DFT results

PBE+D3(BJ) predicts that AlGaCl6 (space group C2, monoclinic) has an atomic volume of 22.8 Å³/atom.